DFT results

compound	space group	system	theory	²⁷Al quadrupolar coupling constant [MHz]	spin-up minus spin-down electron count in the atom's Voronoi cell [electrons]
wurtzite AlN	P63mc	Ca on Al's site next to interstitial H, charge +1, spin 1/2, about C1 symmetry, nucleus: Al with 4 N at 1.86 to 1.90 Å, 1.9 Å from the atom with the most spin	DD-PBE0 on HSE06 geometries	6.52	-0.004